With r2SCAN meta-GGA, we obtain for Pd6GaGe (P4/mmm, No. 123) a volume per atom of 14.7 Å³/atom.